When scandium gallium oxide (ScGa$_3$O$_6$) (space group P2$_1$/m) is calculated with r2SCAN, the net magnetic moment μ is 0.0 μ_B/atom.
When SrCoPd (space group P21/m) is calculated with r2SCAN, the atomic volume is 22 Å³/atom.
We ran r2SCAN on niobium manganese zinc silicide (Nb$_3$Mn$_3$ZnSi$_2$) (space group P$\bar{6}$2c) and found that its highest magnetic moment on any atom is 3.22 Bohr magnetons, its net magnetization is 0.72 T, its magnitude of the spin polarisation of the Fermi-level density of states is 16 % and its energetic preference for ferromagnetism over the lowest-lying alternative ordering is 64 meV per magnetic atom.
When V$_2$AgAl intermetallic (space group P4/mmm) is calculated with r2SCAN, the atomic volume is 15 Å³/atom.